First-principles data

When Pt2Co3Ni2Al7 (space group P2/m) is calculated with DFT (r2SCAN), the density is 8.311 g cm⁻³, the mean nearest-neighbour (NN) spacing is 2.493 angstrom, the a is 6.462 angstrom, the unit-cell parameter b is 2.986 angstrom, the unit-cell edge length c is 9.133 angstrom and the conventional-cell β is 98.06 deg.

We ran DFT (r2SCAN) on an oxygen-on-sulfur substitution in Cu₃NbS₂Te₂ (space group Cmm2) (1 of 8 replaced) and found that its ΔE_sub is -0.7 eV.

We ran PET-OMat-S (machine-learned potential) on EuAu2Ge2 (space group I4/mmm) and found that its volume is 21 Å³/atom.

When a neutral missing platinum atom in Mg₄Rh₂PtAu (space group R3̄m) (32-atom host supercell, chemical potentials taken from the elemental phases) is calculated with PET-OMat-S (machine-learned potential), the ΔE_f is 2.1 eV.